Calculated properties

Crystal; Space group; Theory; Result
Ga₂Sc₃Y; Immm, No. 71; DFT (r2SCAN); "mean Bader basin volume (Y) 18.3 Å³; mean Bader basin volume (Sc) 15.9 Å³; mean Bader basin volume (Ga) 35.8 Å³"
AlMg₅Y₆; Cmmm, No. 65; DFT (r2SCAN); "mean Bader basin volume (Y) 22.4 Å³; mean Bader basin volume (Mg) 29.1 Å³; mean Bader basin volume (Al) 42.4 Å³"
Al₆Zn₇; R3̄m, No. 166; DFT (r2SCAN); "mean Bader basin volume (Zn) 15.5 Å³; mean Bader basin volume (Al) 15.3 Å³"
CaPt3P; P4/nmm; DFT (r2SCAN); "mean Bader basin volume (Ca) 12.4 Å³; mean Bader basin volume (Pt) 20.6 Å³; mean Bader basin volume (P) 13.8 Å³"
SrNbO2N; P4mm; DFT (r2SCAN); "mean Bader basin volume (Sr) 16.8 Å³; mean Bader basin volume (Nb) 9.9 Å³; mean Bader basin volume (O) 13.5 Å³; mean Bader basin volume (N) 16.6 Å³"
ZnPbRb₂I₆; R3, No. 146; r2SCAN+rVV10; "mean Bader basin volume (Rb) 31.5 Å³; mean Bader basin volume (Pb) 27.9 Å³; mean Bader basin volume (Zn) 17.4 Å³; mean Bader basin volume (I) 55.1 Å³"
barium yttrium niobate; I4/m, No. 87; DFT (r2SCAN); "mean Bader basin volume (Ba) 22.9 Å³; mean Bader basin volume (Y) 11.9 Å³; mean Bader basin volume (Nb) 8.8 Å³; mean Bader basin volume (O) 14.1 Å³"
La3Si6N11; P4bm; DFT (r2SCAN); "mean Bader basin volume (La) 18.7 Å³; mean Bader basin volume (Si) 3.2 Å³; mean Bader basin volume (N) 16.1 Å³"
Ce₄N₂Te₂S; C2/m, No. 12; DFT (r2SCAN); "mean Bader basin volume (Ce) 21.2 Å³; mean Bader basin volume (N) 15.8 Å³; mean Bader basin volume (Te) 42.4 Å³; mean Bader basin volume (S) 27.2 Å³"
NiPd12Pt3; P4/mmm; DFT (r2SCAN); "mean Bader basin volume (Ni) 11.2 Å³; mean Bader basin volume (Pd) 14.6 Å³; mean Bader basin volume (Pt) 16.9 Å³"
BiLa₂S; R3̄m, No. 166; r2SCAN+rVV10; "mean Bader basin volume (La) 24.1 Å³; mean Bader basin volume (Bi) 43.6 Å³; mean Bader basin volume (S) 30.3 Å³"
Al₉NiMg; P6₃/mmc, No. 194; DFT (r2SCAN); "mean Bader basin volume (Mg) 9.9 Å³; mean Bader basin volume (Ni) 29.9 Å³; mean Bader basin volume (Al) 16.5 Å³"
PuCaCs₂Cl₆; Fm3̄m, No. 225; r2SCAN+U; "mean Bader basin volume (Cs) 41.9 Å³; mean Bader basin volume (Ca) 12.8 Å³; mean Bader basin volume (Pu) 23.4 Å³; mean Bader basin volume (Cl) 36.0 Å³"
FeSr₂TeO₆; P1̄, No. 2; r2SCAN+U; "mean Bader basin volume (Sr) 16.0 Å³; mean Bader basin volume (Fe) 9.1 Å³; mean Bader basin volume (Te) 8.2 Å³; mean Bader basin volume (O) 13.1 Å³"
Ga₃Pt₄ZrCa₂; P4̄m2, No. 115; DFT (r2SCAN); "mean Bader basin volume (Ca) 13.6 Å³; mean Bader basin volume (Zr) 14.8 Å³; mean Bader basin volume (Pt) 26.2 Å³; mean Bader basin volume (Ga) 15.6 Å³"
NaNiF3; Cmcm; r2SCAN+U; "mean Bader basin volume (Na) 7.7 Å³; mean Bader basin volume (Ni) 8.7 Å³; mean Bader basin volume (F) 12.9 Å³"